Formula  Space group  Case  Functional  Remark  Isotropic ²⁷Al HFCC [MHz]  ²⁷Al anisotropic hyperfine constant b (A∥ = a + 2b) [MHz]
wurtzite AlN  -  substitutional O on the N site (O_N), charge 0, spin 1/2, about Cs symmetry, nucleus: Al with 4 N at 1.87 to 1.91 Å, 3.11 Å from the atom with the most spin, mean of 2 alike  r2SCAN on HSE06 geometries  this charge is never the stable one; the isotropic part lacks core polarization  31.0  1.34
α-Al2O3  R-3c  Ge on Al's site next to a vacancy of Al, charge 0, spin 1, about C1 symmetry, nucleus: Al with 6 O at 1.84 to 1.99 Å, 1.87 Å from the atom with the most spin, mean of 2 alike  DD-PBE0 on HSE06 geometries  the ground state is unsure; the isotropic part lacks core polarization  -10.0  0.67